- (001)-oriented palladium ditelluride surface (Pa-3, no. 205), 9.8 Å film: DFT (PBEsol) mean distance to the nearest neighbour 2.683 Å, distance between the film's outermost nuclei 8.341 Å, shortest distance between two atoms 2.671 Å
- (100)-oriented NiPt surface (C2/m, no. 12), 17.4 Å film: DFT (PBE) mean distance to the nearest neighbour 2.598 Å, distance between the film's outermost nuclei 15.32 Å, shortest distance between two atoms 2.591 Å
- (100)-oriented AlGaN2 surface (Pca21, no. 29), 13.7 Å film: DFT (PBE) mean distance to the nearest neighbour 1.875 Å, distance between the film's outermost nuclei 11.85 Å, shortest distance between two atoms 1.774 Å
- (100)-oriented TaNiAl2 surface (I-4m2, no. 119), 3.7 Å film: DFT (LDA) mean distance to the nearest neighbour 2.494 Å, distance between the film's outermost nuclei 2.795 Å, shortest distance between two atoms 2.458 Å
- ZnSiN2 (P3m1), (11-20) surface, 6.1 Å film: DFT (PBEsol) mean distance to the nearest neighbour 1.754 Å, distance between the film's outermost nuclei 5.138 Å, shortest distance between two atoms 1.639 Å
- Sn2S3Se (Pmc21), sheet, 1 layer: PBE+D3(BJ) mean distance to the nearest neighbour 2.606 Å, height between the outermost atoms 3.118 Å, lattice constant a 3.705 Å, lattice constant b 6.408 Å
- Hf2Te3S3 (Pm, no. 6), 2D sheet, 2 layers: PBE+D3(BJ) mean distance to the nearest neighbour 2.615 Å, height between the outermost atoms 16.37 Å, mean spacing of the layers 9.586 Å
- LiZnP, (110) film, about 14 Å thick, with Ag for the outermost Li: DFT (PBE) mean distance to the nearest neighbour 2.468 Å, height between the outermost atoms 12.73 Å, distance from a replaced site to the nearest atom of the rest of the film 2.604 Å